DFT results

When Ni7SbAs2 (I4/mmm, no. 139) (element: Sb) is calculated with PBEsol, harmonic, the lowest non-acoustic phonon frequency at Γ using the PBEsol functional (negative values denote imaginary modes) is 95 cm-1, the PBEsol wavenumber of the highest mode at q = 0 with no LO-TO correction is 293 cm-1, the PBEsol-calculated frequency of the lowest-lying cell-doubling phonon (negative for an unstable mode) is 49 cm-1, the PBEsol frequency of the most unstable phonon mode (negative, or 0 if no mode is unstable) is 0 cm-1, the maximum lattice vibrational frequency at the PBEsol level is 310 cm-1 and the PBEsol mean phonon frequency ⟨ω⟩ is 179 cm-1.
When intermetallic ThScSn (I4/mmm, no. 139) is calculated with PBEsol, harmonic, the lowest non-acoustic phonon frequency at Γ using the PBEsol functional (negative values denote imaginary modes) is 59 cm-1, the PBEsol wavenumber of the highest mode at q = 0 with no LO-TO correction is 235 cm-1, the PBEsol-calculated frequency of the lowest-lying cell-doubling phonon (negative for an unstable mode) is -33 cm-1, the PBEsol frequency of the most unstable phonon mode (negative, or 0 if no mode is unstable) is -33 cm-1 and the maximum lattice vibrational frequency at the PBEsol level is 239 cm-1.
When intermetallic AuCd3 (P6_3cm, no. 185) (element: Au) is calculated with PBEsol, harmonic, the lowest non-acoustic phonon frequency at Γ using the PBEsol functional (negative values denote imaginary modes) is -13 cm-1, the PBEsol wavenumber of the highest mode at q = 0 with no LO-TO correction is 162 cm-1, the PBEsol-calculated frequency of the lowest-lying cell-doubling phonon (negative for an unstable mode) is -8 cm-1, the PBEsol frequency of the most unstable phonon mode (negative, or 0 if no mode is unstable) is -13 cm-1 and the maximum lattice vibrational frequency at the PBEsol level is 165 cm-1.
We ran PBEsol, harmonic on intermetallic BaAu2 (P6/mmm, no. 191) (element: Ba) and found that its lowest non-acoustic phonon frequency at Γ using the PBEsol functional (negative values denote imaginary modes) is 45 cm-1, its PBEsol wavenumber of the highest mode at q = 0 with no LO-TO correction is 113 cm-1, its PBEsol-calculated frequency of the lowest-lying cell-doubling phonon (negative for an unstable mode) is 16 cm-1, its PBEsol frequency of the most unstable phonon mode (negative, or 0 if no mode is unstable) is 0 cm-1, its maximum lattice vibrational frequency at the PBEsol level is 127 cm-1 and its PBEsol mean phonon frequency ⟨ω⟩ is 72 cm-1.
We ran PBEsol, harmonic on hafnium niobium carbide (HfNb3C4) (Pm-3m, no. 221) and found that its lowest non-acoustic phonon frequency at Γ using the PBEsol functional (negative values denote imaginary modes) is 183 cm-1, its PBEsol wavenumber of the highest mode at q = 0 with no LO-TO correction is 643 cm-1, its PBEsol-calculated frequency of the lowest-lying cell-doubling phonon (negative for an unstable mode) is 79 cm-1, its PBEsol frequency of the most unstable phonon mode (negative, or 0 if no mode is unstable) is 0 cm-1, its maximum lattice vibrational frequency at the PBEsol level is 725 cm-1 and its PBEsol mean phonon frequency ⟨ω⟩ is 382 cm-1.